Simulation summary

gaseous SiHMe(OEt), name: ethoxohydrido(methyl)silicon / binary-encounter-Bethe (BEB) theory on Hartree-Fock orbitals with an ωB97M-V threshold (remark: this method missed its lab check) / total electron-impact ionization cross section at the peak 13.2 Å²